Simulation summary

[r2SCAN+D3(BJ)] SrHg2SnO5 [P3m1, No. 156]: crystal density = 9.233 g cm⁻³, mean NN distance = 2.354 Å, a-axis lattice constant = 3.482 Å, c = 11.78 Å, mean bond length between the Sr site and its 6 nearest neighbours = 2.508 Å
[DFT-PBE] ScAl3O6 [Cm, No. 8]: harmonic mean of the directional hole effective masses = 3.947 m_e